First-principles data

1. ZrSSe in P21/m: DFT (LDA) volume 22.6 Å³ per atom
2. BaCaOS in P63mc: hybrid DFT (HSE06) (remark: without LO-TO splitting) highest zone-center phonon frequency 550 cm⁻¹
3. CaRh3GaGe in P-6m2: DFT (r2SCAN) volume 17.1 Å³ per atom
4. GaAl3Sb3As in Pmm2, -1.5% biaxial strain in the (100) plane: PBE0-1/3 calculated band gap 2.28 eV
5. TiTa2Nb3 in P4/mmm, -3% uniaxial strain along [110]: CHGNet 0.3.0 (machine-learned potential) lowest optical phonon at the zone centre (negative if imaginary) 29.68 cm⁻¹
6. Cd3HgTe4 in R3m, at 2 GPa: mTASK calculated band gap 1.10 eV [measured: Cd0.75Hg0.25Te (alloy, F-43m): optical gap = 1.15 eV (film, electrodeposited as x = 0.72, annealed at 300 C with Hg loss, optical absorption)]
7. WTi4 in C2/m, on the lattice of WMo4: PET-OMAD-S (machine-learned potential) (remark: without LO-TO splitting) highest zone-center phonon frequency 250 cm⁻¹
8. ScInSb2S6 in R3m, -3% biaxial strain in the (0001) plane: r2SCAN+rVV10 lowest optical phonon at the zone centre (negative if imaginary) 19.13 cm⁻¹
9. CaNi2As2 in P-3m1: DFT (r2SCAN) resistivity from phonons at 300 K (in the basal plane) 14.27 μΩ cm, resistivity from phonons at 300 K (along c) 37.53 μΩ cm, electron-phonon coupling constant λ 0.372, electrons' mean free path at 300 K 7.350 nm
10. In2AuSn2 in P3m1: DFT (r2SCAN) density 8.413 g/cm³, mean distance to the nearest neighbour 2.863 Å, lattice constant a 4.443 Å, lattice constant c 7.667 Å, mean distance from the In site to its 11 nearest neighbours 3.388 Å
11. Pt5CdP in P4/mmm: WC density of states within about 0.2 eV of the Fermi level 0.453 states/eV per atom
12. Mg2SnSiN4 in I-42m, -1.5% uniaxial strain along [100]: DFT (PBEsol) volume 12.1 Å³ per atom